Computed values

With HSE06, we obtain for RuCo2NiRhAl5 (space group Amm2) a net spin moment of 0.12 μB per atom.
Calculations on Pd2MgSrSi2 (space group P-3m1, No. 164) with WC yield an average DOS within approximately ±0.2 eV of the Fermi level of 0.417 states/eV per atom.